An Ag substitutional on Sn (Ag_Sn) in ilmenite SnZnO3 (site fraction 1/8) was studied in r²SCAN+rVV10, where its net spin moment of the cell equals 1 μB and its largest spin moment on one atom equals 0.379 μB.

A Zn substitutional on Fe (Zn_Fe) in Rh2O3(II)-type Fe2O3 (site fraction 1/16) was studied in r²SCAN (remark: doubtful), where its net spin moment of the cell equals 74 μB.